Computed values

Formula; Symmetry; System; Method; Remark; Result
3C-SiC; F-43m, no. 216; Au_{C} defect, charge state +1, free-carrier scattering neglected, defect concentration 1 × 10²⁰ cm⁻³; HSE06 (partly with r²SCAN force constants) + T-matrix and Boltzmann transport; "the same calculation in r2SCAN missed its lab check on dopants that give free carriers; the defect's scattering is probably a little low; rough, as its electronic state depends on the k-points; the force constants are rough"; "phonon heat conductivity at a temperature of 200 K 165 W m⁻¹ K⁻¹; phonon heat conductivity at a temperature of 400 K 126 W m⁻¹ K⁻¹; phonon heat conductivity at a temperature of 600 K 101 W m⁻¹ K⁻¹"
otherwise chlorine-saturated 2×1 germanium (001) surface; -; band of the antisymmetric Si-H stretch of SiH3 bonded to Ge (2 modes per cell) at the reacting site after the step SiH4(g) → SiH3* + H* (at the two atoms of one dimer (bare Ge and bare Ge)), supercell cross-section 2.6 nm²; r²SCAN+rVV10; the product may have lower forms; "harmonic wavenumber of the lowest mode in the band 2252 cm^-1; harmonic wave number of the uppermost mode in the band 2263 cm^-1"
clean NiAl(110); -; ordered monolayer of the phosphonic acid C4H11O3P (R-PO(OH)2 → RPO3H* + ½ H2, R = butyl), 2-molecule cell, 3.46 molecules/nm²; optB88-vdW on rev-vdW-DF2 geometries; not checked against measurements; reaction energy per molecule relative to the uncoated surface and gas-phase molecules (negative = favorable) -2.83 eV
SiHCl3* dissociating to SiHCl2* + Cl* on Co/Si-terminated CoSi(100) at 3.2 Me-amd/nm²; -; 1.56 nm² cell, Me-amd: N,N'-dimethylacetamidinate; rev-vdW-DF2; "the layer has a lower arrangement that the search missed; the barrier may be too low, as DFT didn't follow the whole path"; "transition-state Cl–Si bond length for the bond being broken 2.69 Å; transition-state imaginary-mode wavenumber with immobile slab atoms, sign dropped 103 cm^-1; Bader charge on the adsorbate in the transition state (net) -0.78 e; ZPVE correction to the forward barrier height -0.08 eV"
amorphous Ga-Zn oxide (Ga:Zn = 5:1); -; "O atom (neighbours Ga at 1.91 Å (which has 4 O), Ga at 1.92 Å (4 O), Ga at 1.95 Å (5 O); 1.63 Å from the defect) at an O vacancy (charge +2; the missing O was bonded to 2 Ga and 1 Zn; nearest metals Ga at 1.8 Å, Zn at 2.4 Å, Ga at 2.5 Å, Ga at 3.2 Å and Ga at 3.5 Å), 1 eV broadening, energy scale calibrated to ZnO's measured peak"; r²SCAN with half a core hole; "not checked against measurements; a learned potential made the glass"; "X-ray absorption cross-section σ at O K-edge peak 1 of 3 1.31 Mb; peak absorption cross section at the oxygen K edge (2nd peak out of 3) 0.99 Mb; peak absorption cross section σ_peak at the oxygen K edge (3rd peak out of 3) 0.84 Mb"
non-crystalline In-Zn oxide of metal composition In:Zn = 1:2; -; Zn atom (bonded to 4 O at 1.87 to 2.09 Å), defect-free, melt-quenched sample 5; HSE06 on r²SCAN geometries; "such values missed their lab check; a learned potential made the glass"; ⁶⁷Zn quadrupole coupling constant (C_Q) -24.3 MHz
[Ta(C2O4)3(H2O)2]⁻ in aqueous solution; -; "dodecahedral, singlet, ligand bound by 6 carboxyl O; ligand, in any protonation state: oxalate"; ωB97M-V/SMD//B3LYP-D4 with 12 explicit outer waters; a species may have a lower form; summed IAO partial charge of the outer waters 0.14 e
chd adsorbed on Ru(0001) precovered with 1.3 cod per nm²; -; 1.59 nm² cell, chd: 1,3-cyclohexadiene, cod: 1,5-cyclooctadiene; RPBE//rev-vdW-DF2; "the same calculation in rev-vdW-DF2 missed its lab check on clean surfaces; an adsorbed state may be short-lived"; energy of adsorption (negative = exothermic) -0.26 eV